GGA-PBE run on rhombohedral Al3Sc2Y2N7 (R-3m, #166) finished: lattice constant a = 3.164 Å, lattice constant c = 53.87 Å, density = 4.765 g/cm³, mean distance to the nearest neighbour = 2.204 Å, shortest distance from Y to its first shell of neighbours = 2.346 Å, longest distance from Y to its first shell of neighbours = 2.353 Å
r²SCAN run on orthorhombic Ag3As (Pmm2, #25), (001)-plane biaxial strain: +1% finished: lattice constant a = 3.018 Å, lattice constant b = 4.740 Å, lattice constant c = 5.035 Å, density = 9.189 g/cm³, mean distance to the nearest neighbour = 2.889 Å, shortest distance from As to its first shell of neighbours = 2.882 Å